Computed values

When the K + V system (two neutral atoms in free space) (lowest state found, E(AB) − E(A) − E(B)) is calculated with scalar-relativistic Hartree-Fock (remark: not checked against measurements), the energy relative to the separated atoms at R = 0.2 Å is 8412.6 eV, the energy relative to the separated atoms at R = 0.25 Å is 5335.3 eV, the energy relative to the separated atoms at R = 0.3 Å is 3503.2 eV, the energy relative to the separated atoms at R = 0.35 Å is 2393.4 eV, the energy relative to the separated atoms at R = 0.4 Å is 1680.5 eV and the energy relative to the separated atoms at R = 0.45 Å is 1212.4 eV. We ran binary-encounter-Bethe (BEB) theory on Hartree-Fock orbitals with an ωB97M-V threshold on gaseous SnMe(NMe2) (name: (dimethylamido)(methyl)tin) (remark: not checked against measurements) and found that its Maxwellian electron-impact ionization rate coefficient at Te = 2 eV is 8.7e-16 m³/s, its Maxwellian electron-impact ionization rate coefficient at Te = 3 eV is 5.2e-15 m³/s, its Maxwellian electron-impact ionization rate coefficient at Te = 5 eV is 2.7e-14 m³/s and its Maxwellian electron-impact ionization rate coefficient at Te = 10 eV is 1.2e-13 m³/s. We ran HSE06 + transition-state theory with a kT/h prefactor on an O vacancy near the interface of amorphous HfO2 on amorphous InGaZnO4 (0.8 Å into the amorphous InGaZnO4 from interface 1, total charge +2, reaction: H in the O vacancy + H on a nearby anion → the vacancy + H2) (remark: one path at one site in one model; not checked against measurements) and found that its log10 of the forward rate constant (s⁻¹) from the ZPE-corrected barrier at 125 °C is -3.4, its log10 of the forward rate constant (s⁻¹) from the ZPE-corrected barrier at 400 °C is 3.5, its log10 of the ZPE-corrected reverse rate constant in s⁻¹ at 125 °C is 7.7 and its log10 of the ZPE-corrected reverse rate constant in s⁻¹ at 400 °C is 10.0. When monoclinic (P21/c) HfO2 with Ba on 3.12% of the cation sites and compensating vacancies on 1.56% of the O sites (clamped to the polar phase's (111) plane at -2% biaxial strain, in its own lowest orientation, one quasi-random Hf31BaO63 cell) is calculated with DFT (LDA) (remark: not checked against measurements; the monoclinic phase is strongly distorted), the calculated electronic band gap (counting any defect levels) is 4.06 eV. When the O_i–Ga_Zn complex in InGaZnO4 [No. 10] (Ga and Zn ordered in rows, charge 0, spin 1/2, about C1 symmetry, nucleus: Ga with 5 O at 1.82 to 2.25 Å, 4.21 Å from the atom with the most spin) is calculated with hybrid DFT (HSE06) (remark: this charge is never the stable one; the isotropic part lacks core polarization), the gallium-69 hyperfine parameter along the principal axis of weakest coupling is 16.8 MHz, the ⁶⁹Ga principal hyperfine coupling constant (second largest in magnitude) is 16.9 MHz and the principal value of A(⁶⁹Ga) with the greatest magnitude is 23.7 MHz. We ran r2SCAN-D4//ωB97X-D3(BJ) on the gas-phase ion-pair formation e⁻ + Ru(allyl)I(CO) → Ru(allyl)(CO)⁺ + I⁻ + e⁻ (remark: not checked against measurements) and found that its reaction threshold energy from thermochemistry at 0 K is 7.06 eV. We ran DFT (r2SCAN) on a Ga atom (neighbours O at 1.89, 1.93, 1.95, 2.07 and 2.31 Å; H at 1.70 Å; nearest metal In at 3.21 Å; 1.7 Å from the defect) at interstitial H (charge -1; as H on metal; nearest metals Ga at 1.7 Å, In at 2.0 Å, Ga at 2.7 Å, In at 3.3 Å and In at 3.3 Å) in non-crystalline In-Ga oxide of metal composition In:Ga = 1:1 (remark: such values missed their lab check; a learned potential made the glass; usually not the lowest form at this charge; the sign means little, as η is near 1) and found that its ⁷¹Ga quadrupole coupling constant (C_Q) is -17.8 MHz and its quadrupolar asymmetry is 0.91. When monoclinic (P21/c) HfO2 with Mg on 3.12% of the cation sites and compensating vacancies on 1.56% of the O sites (clamped to the polar phase's (001) plane at +2% biaxial strain, in its own lowest orientation, one quasi-random Hf31MgO63 cell) is calculated with DFT (r2SCAN) (remark: not checked against measurements), the pseudocubic short-axis length is 5.128 angstrom, the intermediate edge length of the pseudocubic cell is 5.129 angstrom and the longest pseudocubic lattice constant is 5.344 angstrom. We ran LC-ωPBE-D3(BJ)/SMD//B3LYP-D4 on Ge–Ge bond cleavage by water in the Ge cluster model GeH(GeH3)(OH)-GeH3 in the aqueous phase (extra explicit H2O: 3, medium: pure water, mechanism: direct with no adduct, not the lowest path found) (remark: this method missed its lab check; the vibrations don't confirm a saddle; ωB97M-V's barriers for Ge and SiGe are far above those from measured etch rates) and found that its Gibbs free energy barrier at 25 °C (largest rise from the reactants or any preceding minimum) is 155.8 kJ mol⁻¹. We ran transition-state theory on ωB97M-V//r2SCAN+rVV10 on tetrakis(ethylmethylamido)hafnium adsorbed on a full inhibitor layer of acetylacetone (enol) (bound by Hacac + OH* → C5H7O2* + H2O; 3.3 per nm²), less one molecule per cell, on amorphous HfO2 film surface with an areal OH density of 6.7/nm² (1.19 nm² slab cell, gas phase at 10 Pa) (remark: not checked against measurements; crowded by its periodic images; one patch of a glass that a learned potential made; with estimated vibrations) and found that its log10 θeq of the intact molecule at 250 °C, neglecting reactions is -6.6. When tetragonal (P42/nmc) HfO2 with Ce on 3.12% of the cation sites (stress-free, one quasi-random Hf31CeO64 cell) is calculated with DFT (LDA) (remark: the same calculation in r2SCAN+rVV10 missed its lab check; functionals disagree widely), the ⟨ε^S⟩, static relative permittivity is 54.0, the smallest principal component of the clamped static dielectric tensor is 18.9, the intermediate principal value of the clamped static dielectric tensor is 70.7 and the highest principal static relative permittivity at constant strain is 72.5. We ran rev-vdW-DF2 on the reaction Ti(N(CH3)2)(Cp)* → Ti(Cp)* + N(CH3)2* on Al-terminated Al3Ti(110) (remark: this method puts whole depositions too far uphill) and found that its reaction energy at infinite separation of the adsorbed species is -0.03 eV. When the reaction O-H* + Hf(NMe2)4 → O-Hf(NMe2)3* + HNMe2 (Hf(NMe2)4 = tetrakis(dimethylamido)hafnium) at a full inhibitor layer of 2,2,6,6-tetramethyl-3,5-heptanedione (enol) (bound by Hthd + OH* → C11H19O2* + H2O; 1.4 per nm²) on amorphous SiO2 film surface with an areal OH density of 4.1/nm² (slab cell with a surface area of 1.45 nm²) is calculated with HSE06-D3(BJ)//r2SCAN+rVV10 (remark: not checked against measurements; one patch of a glass that a learned potential made; the reference layer relaxed to a lower form; the slab has a lower form), the ΔEr for forming the adsorbed products from the non-interacting reactants is -0.50 eV and the ΔE_rxn (separated reactants → separated products) is -0.62 eV. We ran r2SCAN with semicore states on an In atom (bonded to 6 O at 2.13 to 2.65 Å) in amorphous In-Ga-Zn oxide (In:Ga:Zn = 2:1:1) (defect-free, quenched sample 6) (remark: such values missed their lab check, which had only other elements; a learned potential made the glass) and found that its ¹¹⁵In NQCC (C_Q) is -133 MHz. We ran rev-vdW-DF2 on dissociation of adsorbed Ni(NO) into Ni* and NO* on Ni(111) (remark: this method puts whole depositions too far uphill; a ligand is bound by another atom than usual) and found that its reaction energy at infinite separation of the adsorbed species is -0.01 eV. When the etch step (*Si)2(*SiH)SiH + H2O(g) → (*Si)(*SiH)SiH(OH) + *SiH (H2O breaking the Si-Si back bond) on H-terminated Si(100)-(2×1), one H per dimer atom (A = 1.18 nm² per surface cell) is calculated with RPBE//r2SCAN+rVV10 (remark: r2SCAN+rVV10 missed its lab check on barriers), the activation barrier relative to the adsorbed state is 1.60 eV, the transition state energy with respect to the separated reactants is 1.71 eV, the reverse activation barrier, Ea,rev is 1.31 eV and the largest cumulative energy rise between any state and a later one on the reaction pathway is 1.71 eV. We ran HSE06+rVV10 on r2SCAN+rVV10 geometries on an isolated Cu atom on suspended defect-free graphene, strained 6% biaxially in tension (remark: not checked against measurements) and found that its penetration barrier through the sheet from the landing site is 4.69 eV. When a vacant O site with 2 N occupying 2 adjacent O sites, near the amorphous SiO2/amorphous InGaZnO4 interface (1.2 Å deep in a-InGaZnO4, measured from interface 2) is calculated with HISS (remark: one site in one model; includes a wider rearrangement of the stack; a lower structure may be missing; not checked against measurements), the passivation reaction energy (exothermic negative), chemical potentials from N2 and O2 molecules, Fermi level at midgap of amorphous InGaZnO4 is 8.03 eV. When CH3Cl on the mixed aluminum/nickel-terminated NiAl (110) surface is calculated with detailed balance with unit sticking on r2SCAN+rVV10//rev-vdW-DF2 (remark: the same calculation in rev-vdW-DF2 missed its lab check on binding energies), the log10 k_des (s⁻¹) at 200 °C is 11.2, the log10 k_des (s⁻¹) at 300 °C is 11.7 and the log10 k_des (s⁻¹) at 400 °C is 12.0. When the removal of one surface atom as LaBr3(g) on rearranged form of hydroxylated hexagonal La2O3(0001), with OH, after replacing 7.5 OH per nm² by Br (1.20 nm² cell) is calculated with rev-vdW-DF2//r2SCAN+rVV10 (remark: not checked against measurements; a rebuilt layer, which a real surface needn't reach; an upper bound), the E_removal (easiest site found, any ligands from the surface) is 5.77 eV. We ran r2SCAN on r2SCAN+rVV10 geometries on a C atom (in C14H17Ru; bonded to H, 2 C and Ru; one of 5 alike) of the adsorbed product of the step Ru(EtCp)2 → C14H17Ru* + H* (Ru(EtCp)2 dissociates at a C-H bond of an ethyl's CH3) on clean (0001) surface of ruthenium (adsorbed at an areal density of 0.99/nm²) (remark: the product may have lower forms) and found that its ground-state Bader charge of C is -0.15 e and its CLS_max − CLS_min for C 1s over like atoms (initial state) is 0.34 eV. When an In atom (bonded to 5 O at 2.09 to 2.19 Å) in amorphous-phase In2O3 (defect-free quenched configuration #2) is calculated with r2SCAN with semicore states (remark: such values missed their lab check, which had only other elements; a learned potential made the glass; the sign means little, as η is near 1), the ¹¹⁵In NQCC (C_Q) is 163 MHz. When a Ga atom (bonded to 4 O at 1.82 to 1.85 Å) in non-crystalline In-Ga oxide of metal composition In:Ga = 1:2 (defect-free quenched configuration #2) is calculated with r2SCAN with semicore states (remark: such values missed their lab check; a learned potential made the glass), the ⁷¹Ga quadrupole coupling constant (C_Q) is -13.0 MHz. We ran CCSD(T)//ωB97X-D3(BJ) on the gas-phase dissociation Mg(SH) → Mg + SH (remark: not checked against measurements) and found that its bond dissociation energy (BDE) at 0 K is 1.97 eV.